Computed values

amorphous In-Ga-Zn oxide (In:Ga:Zn = 2:1:2), In atom (bonded to 6 O at 2.07 to 2.49 Å), defect-free, quenched sample 3 by LAK on r²SCAN geometries (remark: such values missed their lab check, which had only other elements; a learned potential made the glass) -> C_Q (e²qQ/h) of ¹¹⁵In -258 MHz
PdAl (P213, cubic), Al vacancy by PBEsol + dilute-defect thermodynamics with r²SCAN vibrations (remark: the same calculation in r2SCAN missed its lab check on diffusion in compounds) -> base-10 logarithm of the equilibrium number of defects per lattice site at 400 °C in the stoichiometric compound -14.0, log10 of the equilibrium defect concentration per lattice site at 400 °C with 0.2 at.% excess Al -18.2, log10 of the equilibrium defect concentration per lattice site at 400 °C with 0.2 at.% excess Pd -9.9
B-site Si substitutional in a freestanding hexagonal BN sheet by HSE06 hybrid DFT (remark: depends on the cell's size; a lower bound, as the guest's own compounds aren't counted; not checked against measurements) -> E^f(q = 0) at the B-rich limit, Si chemical potential set by bulk Si in the diamond structure 3.10 eV, E^f(q = 0) at the N-rich limit, Si chemical potential set by bulk Si in the diamond structure 0.43 eV
tantalum mononitride (P-62m, hexagonal) by r²SCAN+rVV10//rev-vdW-DF2 (remark: not checked against measurements) -> ΔH_f(298 K) from Ta(s) and N2(g, 1 bar), harmonic approximation -1.417 eV per atom
bare Cu(111) versus AlN(0001), with NH2 on three in four of the top Al atoms and NH3 on the rest, initial uptake of HfCl4 after the inhibitor acetylacetone (enol) (100 Pa; a layer with a one-molecule gap in each cell wherever it stays), precursor at 10 Pa by transition-state theory on rev-vdW-DF2//r²SCAN+rVV10 (no better than guessing on published processes) (remark: this method missed its lab check on sticking probabilities; first steps on ideal surfaces, not a film's selectivity; the limits are for a further step that takes 1 s or no time; this approach missed its lab check on selectivity; uptake on Cu(111) may be too high) -> lower bound on the orders of magnitude by which uptake is faster on Cu(111) than on AlN at 150 °C -8.0, lower bound on the orders of magnitude by which uptake is faster on Cu(111) than on AlN at 250 °C -8.6, lower bound on the orders of magnitude by which uptake is faster on Cu(111) than on AlN at 350 °C -8.9, upper limit of log10(R_Cu(111)/R_AlN) for uptake at 150 °C 0.8, upper limit of log10(R_Cu(111)/R_AlN) for uptake at 250 °C 1.6, upper limit of log10(R_Cu(111)/R_AlN) for uptake at 350 °C 2.1
amorphous InGaO_x (In/Ga = 2/1), O atom (bonded to 3 In and 1 Ga at 1.95 to 2.40 Å), undefected host, quenched structure no. 1 by r2SCAN meta-GGA (remark: such values missed their lab check; a learned potential made the glass; the sign means little, as η is near 1) -> ¹⁷O quadrupole coupling constant (C_Q) -2.79 MHz, EFG asymmetry parameter η 0.90
Si-N cleavage reaction in silicon nitride wet etching by aqueous HF2⁻ (model cluster Si(NH2)F2-N(SiH3)2), 3 additional explicit water molecules, 1 M etchant, associative pathway, not the lowest path found by PBE0-D3(BJ)/SMD//B3LYP-D4 (remark: this method missed its lab check; ωB97M-V's Si-N barriers are far below those from measured etch rates) -> Gibbs free energy of activation ΔG‡ at 25 °C for the greatest climb from the reactants or any previously reached minimum 68.3 kJ/mol
CH3CH2CH2CH2* → CH3CH2CH2CH* + H* on the Si-terminated C54-TiSi2(111) surface by rev-vdW-DF2 (remark: this method missed its lab check) -> forward activation barrier from the adsorbed reactant 0.89 eV